First-principles data

## CH3CCCCH3 adsorbed on Al-terminated RuAl(100)
rev-vdW-DF2 results
d(C_ads–Al_surf), shortest: 2.06 Å
maximum C-C bond length within the adsorbate: 1.52 Å

## CH<sub>3</sub>CCH on Al-terminated Al<sub>3</sub>Ti(110)
rev-vdW-DF2 results
d(C_ads–Al_surf), shortest: 2.05 Å
d(C_ads–Ti_surf), shortest: 2.20 Å
longest intra-adsorbate C-H bond length: 1.11 Å
maximum C-C bond length within the adsorbate: 1.53 Å